Computed values

We ran r2SCAN meta-GGA on GdBiO3 (gadolinium bismuth oxide) (space group No. 148) and found that its net spin moment is 0.00 Bohr magnetons per atom. When NiNpCl6 (nickel neptunium chloride) (space group No. 162) is calculated with r²SCAN+U+rVV10, the net spin moment is 0.00 Bohr magnetons per atom.